First-principles data

trigonal GaAl5P4As2 (P3m1)
functional: GFN1-xTB (tight binding)
K0: 68 GPa

tetragonal ordered In0.6Ga0.4Te0.6Se0.4 (I4/mmm)
functional: DFT (r2SCAN)
K0: 51 GPa

rhombohedral Fe2Ni5 (R-3m)
functional: MACE-MPA-0 (machine-learned potential)
K0: 188 GPa

tetragonal YScZr6Cu4 (I4mm)
functional: DFT (r2SCAN)
K0: 96 GPa